| Crystal | Space group | Functional | Energy of formation [eV per atom] |
|---|---|---|---|
| rhombohedral FeO3Y | R3c, No. 161 | r²SCAN+U | -2.82 |
| tetragonal GeHg2Te4 | I-42m, No. 121 | PBE | -0.03 |
| HfHgZn | P63/mmc | r2SCAN | -0.14 |
| orthorhombic BrISn | Pnma, No. 62 | r²SCAN+rVV10 | -0.69 |
| cubic CsF6K2Mo | F-43m, No. 216 | r²SCAN+U | -2.99 |
| Fe2CrBr6 | Pnnm | r²SCAN+U+rVV10 | -0.83 |
| tetragonal ordered Cs0.5Rb0.5Cl | P4/mmm, No. 123 | r²SCAN+rVV10 | -2.31 |
| orthorhombic RuSnTe | Pmn2_1, No. 31 | r2SCAN | -0.25 |